DFT results

bare, unpassivated amorphous Al2O3, surface Al atom (bonded to 5 O; 2.4 Å below the adsorbate-free surface's top heavy atom) beside intact adsorbed ZrCl4, coverage 0.90 × 10¹⁴ cm⁻²
functional: PBEsol ΔSCF on r2SCAN+rVV10 geometries
remark: its lab check passed, but had no case like this; one small patch, and a learned potential made the glass; its calibration, in a metal, may not carry over; at best metastable, as a reacted form is lower
core-level Al 2p3/2 binding energy (from the vacuum level of the adsorbate-free surface, calibrated to one measured line): 80.03 eV